{"formula": "HfZrMoZn", "sg": "P4mm, no. 99", "xc": "r2SCAN", "magnitude of e²qQ/h at the Zr site [MHz]": 13.0, "highest zero-field quadrupole resonance frequency of the Zr nuclei [MHz]": 3.90, "electric field gradient Vzz at Mo [×10²¹ V/m²]": 9.07, "electric field gradient asymmetry η at the molybdenum nucleus": 0.00, "magnitude of e²qQ/h at the Mo site [MHz]": 4.83, "highest zero-field quadrupole resonance frequency of the Mo nuclei [MHz]": 1.45}
{"formula": "B2S2O9", "sg": "C2, no. 5", "xc": "r²SCAN+rVV10", "mean B Bader volume [Å3]": 1.1, "mean S Bader volume [Å3]": 3.5, "mean O Bader volume [Å3]": 14.1}
{"formula": "Ta2WGa2", "sg": "P4/mbm, no. 127", "xc": "r2SCAN", "gallium 4p occupation number per atom": 2.4, "occupied Ga 4p band center relative to the Fermi level [eV]": -3.94}
{"formula": "CsPrSiO4", "sg": "P2_1/m, no. 11", "xc": "r2SCAN", "mean Cs Bader volume [Å3]": 36.4, "mean Pr Bader volume [Å3]": 17.7, "mean Si Bader volume [Å3]": 2.8, "mean O Bader volume [Å3]": 17.4}
{"formula": "YScSb", "sg": "P4/nmm, no. 129", "xc": "r2SCAN", "V/N [Å^3/atom]": 25.7}
{"formula": "Pu2N2Te", "sg": "I4/mmm", "xc": "r2SCAN", "plasma frequency ωp [eV]": 0.90, "RMS Fermi velocity [×10⁵ m/s]": 1.36, "product of resistivity and mean free path [×10⁻¹⁶ Ω m²]": 101, "ωp,min [eV]": 0.68, "maximum Drude plasma frequency [eV]": 1.00, "resistivity × MFP along the best axis [×10⁻¹⁶ Ω m²]": 90.0}
{"formula": "Cs3HgI3", "sg": "R-3, no. 148", "xc": "r²SCAN+rVV10", "mean Cs Bader volume [Å3]": 41.0, "mean Hg Bader volume [Å3]": 48.2, "mean I Bader volume [Å3]": 60.4}
{"formula": "LiScPu2S4", "sg": "P2/m, no. 10", "xc": "r2SCAN", "V/N [Å^3/atom]": 20.3}